Computed values

formula & space group & system & theory & remark & result & lab value \\
\hline
As2CCa & R-3m & - & r2SCAN & - & elastic stiffness constant C11 32.19 GPa; elastic stiffness constant C12 22.64 GPa; elastic stiffness constant C13 25.85 GPa; elastic stiffness constant C33 71.88 GPa; elastic stiffness constant C44 -2.45 GPa & - \\
N3Nb2Ta & P-62m & - & WC & - & average volume per atom 10.8 Å³/atom & - \\
O8PbSn3 & Immm & - & PET-OMAD-S (machine-learned potential) & - & frequency of the highest optical mode at Γ in the computed cell 696.2 cm-1 & - \\
rutile GeO2 & - & +1.5% biaxial strain in the (100) plane & LDA & - & calculated band gap 1.16 eV & unstrained GeO2 (rutile, P42/mnm): band gap = 4.68 eV \\
B1 CaS & - & +0.8% biaxial strain in the (111) plane & PBE+D3 & - & energy difference ΔE with respect to the unstrained lattice 0.950 meV/atom; average in-plane stress (tensile positive) 0.885 GPa & - \\
SrHgO2 & R-3m & +1.5% biaxial strain in the (0001) plane & HSE06@PBE & - & calculated minimum vertical band gap 4.410 eV & - \\
HfN2Sc & P4/mmm & 1 + 1 superlattice & SevenNet-l3i5 (machine-learned potential) & - & average volume per atom 11.5 Å³/atom & - \\
cubic BaO3Sn & - & - & r2SCAN+D3(BJ) & doubtful & directionally averaged hole effective mass (harmonic mean) 1.016 m₀ & - \\